reaction Ru(dmpd)* + H* → Ru* + Hdmpd* on Ru(0001), Hdmpd: 2,4-dimethyl-1,3-pentadiene, dmpd: 2,4-dimethylpentadienyl | RPBE//rev-vdW-DF2 (remark: this method puts whole depositions too far uphill) | reaction energy (each species adsorbed separately) 0.42 eV
HfO2 with an amorphous structure, reaction Hf-O + CH3OH → Hf-OCH3 + H-O of one molecule with one Hf-O bond, typical-bond average, N = 3 | PBE0-D3(BJ) on r2SCAN+rVV10 geometries (remark: the same calculation in r2SCAN+rVV10 missed its lab check on reaction energies; a learned potential made the glass; the search is unsure in glasses with a metal; many such bonds gave no path; at some sites the attacked bond doesn't fully break) | reaction energy (from the free gas and the empty glass, negative if favourable) 3.04 eV
clean Mo(110) surface, reaction MoO2Br2 → MoOBr2* + O*, 1.12 nm² periodic slab model | optB88-vdW//r2SCAN+rVV10 (remark: not checked against measurements) | reaction energy (from the separated reactants to the adsorbed products) -5.39 eV
Si(100)-(2×1), with one Cl on each dimer atom, etch step (*Ge)(*Si)SiCl2 → the surface without it + SiCl2(g) (SiCl2 leaving; once the site has reacted with 1 Cl2; Ge in place of one of the site's Si neighbours), 1.18 nm² cell | r2SCAN+rVV10 (remark: this method missed its lab check on desorption; includes the strain of a crowded layer) | reaction energy (to the separated products) 1.46 eV
fluorinated β-Ga2O3(010) with 11.6 F/nm², ligand transfer F* + Ga(CH3)3 → CH3* + GaF(CH3)2, which hands CH3 to a top Ga atom (originally bonded to 3 F and 2 O), in-plane supercell area: 1.37 nm2 | rev-vdW-DF2//r2SCAN+rVV10 (remark: not checked against measurements; the surface is metastable, as it has a lower form) | reaction energy (from the separated reactants to the adsorbed products, before desorption) -2.36 eV | reaction energy (from the separated reactants to the separated products, in the surface's lowest form found) -0.60 eV
clean W(110) surface, reaction Mo(CO)6 → Mo(CO)5* + CO* at a full inhibitor layer of iodoethane (bound by EtI → C2H4* + I* + ½ H2; 2.7 per nm²), 1.48 nm² periodic slab model | optB88-vdW//r2SCAN+rVV10 (remark: not checked against measurements; the inhibitors move aside, over an unknown barrier) | reaction energy (from the separated reactants to the adsorbed products) -1.07 eV
c-C5(ads) → CCCCC(ads) on Ir(211), ring-C5: a ring of bare carbon atoms | optB88-vdW//rev-vdW-DF2 (remark: not checked against measurements) | reaction energy (each species adsorbed separately) -1.62 eV
the reaction CH2NCH* → CHNCH* + H* on Al/Ir-terminated IrAl(110) | r2SCAN+rVV10//rev-vdW-DF2 (remark: not checked against measurements) | reaction energy (each species adsorbed separately) -0.51 eV
(2×1)-reconstructed Si0.5Ge0.5(100) with each dimer atom capped by one H, reaction Si-H* + Ru(tmm)(CO)3 → Si-Ru(CO)3(tmm·H)* (Ru(tmm)(CO)3 = tricarbonyl(trimethylenemethane)ruthenium), 1.22 nm² periodic slab model | rev-vdW-DF2//r2SCAN+rVV10 (remark: not checked against measurements; one random arrangement of the alloy) | reaction energy (from the separated reactants to the adsorbed products) -0.74 eV
β-Si3N4(0001) surface with OH and NH densities of 6.0 and 6.0 nm⁻², respectively, reaction O-H* + Ru(EtCp)(dmpd) → O-Ru(dmpd)* + EtCpH (Ru(EtCp)(dmpd) = (2,4-dimethylpentadienyl)(ethylcyclopentadienyl)ruthenium), 1.50 nm² periodic slab model | rev-vdW-DF2//r2SCAN+rVV10 (remark: not checked against measurements; the slab has a lower form) | reaction energy (from the separated reactants to the adsorbed products) 0.34 eV | reaction energy (from the separated reactants to the separated products) 1.52 eV | desorption energy of the gaseous product 1.18 eV
surface reaction WF(ads) → W(ads) + F(ads) on Si-terminated t-WSi2(112), t = tetragonal | rev-vdW-DF2 (remark: this method puts whole depositions too far uphill) | reaction energy (each species adsorbed separately) 0.49 eV
amorphous SiO2 with 4.1 OH/nm², reaction [C6H5O3P]H* + MoCl5 → [C6H5O3P]MoCl4* + HCl at a full inhibitor layer of phenylphosphonic acid (bound by PhPO3H2 + OH* → PC6H6O3* + H2O; 3.4 per nm²), less one molecule per cell,, 1.45 nm² periodic slab model | rev-vdW-DF2//r2SCAN+rVV10 (remark: not checked against measurements; a chelated product may be lower; one patch of a glass that a learned potential made; the slab has a lower form) | reaction energy (from the separated reactants to the separated products) 0.46 eV